When gaseous WF6(thf) (name: hexafluoro(tetrahydrofuran)tungsten) is calculated with ωB97M-V//ωB97X-D3(BJ), the W 5d character of the added electron's orbital in the dissociated anion is 65 %, the F 2p character of the added electron's orbital in the dissociated anion is 28 %, the fraction of the fragmented anion's excess-electron orbital lying outside the occupied free-atom shells is 7 % and the √⟨r²⟩ for the orbital holding the added electron in the fragmented anion is 1.3 angstrom.